Simulation summary

1. gaseous Pd(allyl)2, name: bis(allyl)palladium: binary-encounter-Bethe (BEB) theory on G0W0 levels//ωB97X-D3(BJ) (remark: not checked against measurements) total electron-impact ionization cross section Q_ion(8 eV) 0.0771 Å², total electron-impact ionization cross section Q_ion(10 eV) 0.911 Å², total electron-impact ionization cross section Q_ion(12 eV) 2.36 Å², total electron-impact ionization cross section Q_ion(15 eV) 5.20 Å², total electron-impact ionization cross section Q_ion(20 eV) 10.3 Å², total electron-impact ionization cross section Q_ion(30 eV) 17.4 Å²
2. a bilayer of α-In2Se3-type Ga2Te3 (fourfold side down) in AbBcA BaAcB stacking, sites lettered from the bottom, anions in capitals: rev-vdW-DF2 (remark: not checked against measurements; rough, as the gap is nearly or fully closed; a layer's own planes slip at some shifts, so it may keep its form only by symmetry; a negative gap means that bands overlap) calculated bandgap energy -0.07 eV
3. gaseous SiCl2(thf), name: dichloro(tetrahydrofuran)silicon: G0W0@ωB97X-D3(BJ)//ωB97X-D3(BJ) (remark: not checked against measurements) E_B of occupied level 17 (numbered from the HOMO, degenerate levels grouped) 20.9 eV, E_B of occupied level 18 (numbered from the HOMO, degenerate levels grouped) 21.0 eV, E_B of occupied level 19 (numbered from the HOMO, degenerate levels grouped) 24.2 eV, E_B of occupied level 20 (numbered from the HOMO, degenerate levels grouped) 24.6 eV, E_B of occupied level 21 (numbered from the HOMO, degenerate levels grouped) 24.6 eV, E_B of occupied level 22 (numbered from the HOMO, degenerate levels grouped) 26.2 eV
4. tetragonal strontium titanate, substitutional Ru on the Ti site, charge +1, spin 3/2, about C1 symmetry, nucleus: Ti with 6 O at 1.87 to 2.04 Å, 3.93 Å from the atom with the most spin, mean of 3 alike: PBEsol on HSE06 geometries (remark: some of the distortion may be the host's own) integrated spin magnetization in the atom's Voronoi volume 0.011 electrons
5. bare (11-20) face of 4H-SiC, surface Si atom (bonded to H and 3 C; level with the adsorbate-free surface's top heavy atom) beside reacted SiH4 (split into SiH3 (on C) and H (on Si)), coverage = 0.93/nm2: PBEsol ΔSCF on r2SCAN+rVV10 geometries (remark: its lab check passed, but had no case like this; other products may be lower) Si 2p3/2 binding energy (referenced to the vacuum level of the adsorbate-free surface, calibrated to one measured line) 105.40 eV, Si 2p3/2 chemical shift referenced to the substrate's own Si 2p3/2 line -0.17 eV
6. non-crystalline Al3O3N, one Ne atom, at one cell's bottleneck, in a ring of 5 Al, 1 N and 4 O atoms, centred 1.8 Å from the nearest atom of the undisturbed glass, closest contact Ne to O 2.22 Å: transition-state theory on r2SCAN+rVV10 (remark: not checked against measurements; a learned potential made the glass; bonds of the glass change; uncertain by an order of magnitude or more; a real film may be far more permeable) decadic logarithm of the gas permeability coefficient in mol·m⁻¹·s⁻¹·Pa⁻¹ for that cell at infinite dilution and 25 °C -50.9, decadic logarithm of the gas permeability coefficient in mol·m⁻¹·s⁻¹·Pa⁻¹ for that cell at infinite dilution and 200 °C -37.3, decadic logarithm of the gas permeability coefficient in mol·m⁻¹·s⁻¹·Pa⁻¹ for that cell at infinite dilution and 400 °C -30.4
7. an N dangling bond (backed by two Si) near the interface of Si3N4 on Si(001), 3.0 Å into the amorphous Si3N4 from interface 1, total charge 0, reaction: N-H + H′2 → N-H′ + HH′: HISS (remark: one path at one site in one model; the products have a lower arrangement; not checked against measurements) energy of the reaction end point, taking the isolated charge-neutral passivated site plus H2(g) as zero 0.72 eV
8. amorphous 10:1:1 indium-gallium-zinc oxide, In atom (bonded to 5 O; 3.27 Å from the defect) at an O vacancy with one H 2.5 Å away (charge -1; as H on metal; the missing O was bonded to 3 In and 1 Ga; the metals nearest to the vacant site are Ga at 1.6 Å, In at 2.1 Å, In at 2.2 Å, In at 2.4 Å and In at 3.6 Å): HSE06 on r2SCAN geometries (remark: such values missed their lab check, which had only other elements; a learned potential made the glass; the structure isn't a minimum in HSE06; metals trap two of the electrons, and in HSE06 such forms are almost never as stable as charge +1) ¹¹⁵In quadrupolar coupling constant C_Q 170 MHz
9. bare (111)-oriented Rh, band of the C-C stretch of CH3 bonded to C (2 modes per cell) at the reacting site after the step ZnEt2 → ZnEt* + Et*, cell covering 1.0 square nanometres: r2SCAN+rVV10 (remark: such values missed their lab check in r2SCAN+rVV10; the product may have lower forms) intensity-weighted mean harmonic frequency 1007 cm-1
10. initially bare GaN(10-10) with 4.1 N per nm² removed and 3 Br put in place of each, reaction N(surface) + 3 HBr(g) → 3 Br(surface) + NH3(g), simulation cell with a 0.99 nm² cross-section parallel to the surface: HSE06//r2SCAN+rVV10 (remark: not checked against measurements; a rebuilt layer, which a real surface needn't reach) ΔE_r averaged over coverage from 0 to this value -3.08 eV, mean ΔE_rxn from 3.0 nm⁻² up to this coverage -2.07 eV
11. low quartz (silica), complex formed by substitutional Sn on the Si site and substitutional Ge on the Si site, charge -1, spin 1/2, about C1 symmetry, nucleus: Ge with 4 O at 1.71 to 1.75 Å, part of the defect, 3.0 Å from the atom with the most spin: HSE06 hybrid DFT (remark: a lower, rearranged state exists; the isotropic part lacks core polarization) ⁷³Ge principal hyperfine coupling constant of smallest magnitude 2.56 MHz, ⁷³Ge A-tensor principal component (second largest in magnitude) 2.71 MHz, ⁷³Ge principal hyperfine coupling constant (largest in magnitude) 3.46 MHz
12. otherwise H-saturated Si(110) surface, band of the Si-H stretch of SiH2 bonded to Ge and Si (2 modes per cell) at the reacting site after the step Si2H6(g) → Si2H5* + H* (at two bonded surface atoms (bare Si and bare Ge)), cell covering 1.3 square nanometres: rev-vdW-DF2 (remark: not checked against measurements; the product may have lower forms) IR intensity per cell with the field normal to the surface 10 km/mol
13. hydroxylated MgO(111) with 13.1 bridging OH per nm², etch step *Mg + *OH + HF(g) → *Mg-F + H2O(g) (HF turning OH into H2O), computational cell spanning 0.91 nm² in the surface plane: transition-state theory on rev-vdW-DF2//r2SCAN+rVV10 (remark: not checked against measurements; the saddle may be that of another motion) log10 of the reaction rate per free site in s⁻¹ from the gas phase at 1 Torr and 250 °C 0.9, log10 of the reaction rate per free site in s⁻¹ from the gas phase at 1 Torr and 600 °C 1.9, log base 10 of the per-second reaction rate constant of the adsorbed species at 25 °C -5.0, log base 10 of the per-second reaction rate constant of the adsorbed species at 250 °C 2.9, log base 10 of the per-second reaction rate constant of the adsorbed species at 600 °C 7.1
14. molybdenum monocarbide (P-6m2, No. 187), substitutional Na on the Mo site: r2SCAN meta-GGA (remark: not checked against measurements) Na impurity formation energy, referenced to bulk Na and bulk Mo 5.75 eV
15. rutile (titanium dioxide), complex formed by substitutional Mg on the Ti site and substitutional Al on the Ti site, charge 0, spin 1/2, about C1 symmetry, nucleus: Mg with 6 O at 1.99 to 2.29 Å, part of the defect, 2.98 Å from the atom with the most spin: DD-PBE0 on HSE06 geometries (remark: a lower, rearranged state exists) ²⁵Mg quadrupolar coupling constant C_Q 8.51 MHz, integrated spin magnetization in the atom's Voronoi volume 0.006 electrons
16. pristine Hf-O bond near the interface of amorphous HfO2 on one-layer WS2, 2.2 Å into the amorphous HfO2 from interface 1, total charge 0, reaction: Hf-O + HF → Hf-F + H-O: RPBE (remark: one path at one site in one model; a doubtful saddle; no saddle lies above both ends; not checked against measurements) energy of the transition state with respect to the neutral site plus free HF 1.15 eV